Compound; Space group; System; Method; Result; measured
TiNb2CN2; Imm2; (010) facet, slab thickness = 8.7 Å; DFT (PBE); WF 3.12 eV; -
Al2O3; R3m; (11-20) facet, slab thickness = 10.6 Å; DFT (PBE); surface energy σ 1.38 J/m²; Al2O3 (phase not stated): mean surface energy 0.905 J/m² (polycrystal)
Ti2CSi; Pmn21; (100) facet, slab thickness = 4.5 Å; r2SCAN+rVV10; WF 3.98 eV; -
CuPt-ordered InGaP2; R3m; point defect Pb_In, 1 in every 7 substituted; DFT (PBE); "calculated max. energy gap near EF 0.580 eV; calculated HOMO-LUMO energy gap ΔEHL 0.000 eV"; undoped Ga0.5In0.5P (CuPt-ordered, R3m): band gap 1.85 eV (298 K, ordered alloy, smallest gap observed)
cubic perovskite BaMnO3; -; point defect v_Mn⁰, 40-atom host supercell, chemical potentials taken from the elemental phases; DFT (PBEsol); ΔEf 6.43 eV; -
HfZr3C4; I4/mmm; -; r2SCAN+rVV10; density of states N(E) averaged over approximately EF ± 0.4 eV 0.135 states/eV per atom; -
SnGeO4; Cmmm; point defect Ge_Sn⁰, 24 atoms per supercell; DFT (PBEsol); "average displacement of first-nearest-neighbor atoms away from the defect site -0.102 Å; greatest distance moved by any host atom 0.132 Å"; -
YSc2InN4; I4/mmm; (100) facet, slab thickness = 11.6 Å; HSEsol; ionization potential 4.30 eV; -